r2SCAN meta-GGA predicts that N at the coincidence interface of Ru(0001) with N-terminated TiN(111) (A = 1.01 nm² per solute, coincidence lattice of 16:13 surface meshes, azimuthal rotation 13.9°, TiN strained by 0.3% and 0.3%) (remark: not checked against measurements; an idealized interface, with no sites tried inside the TiN) has a free-surface segregation energy from an interstitial site in bulk Ru (negative if bound) (solute on the TiN fracture surface) of -1.10 eV.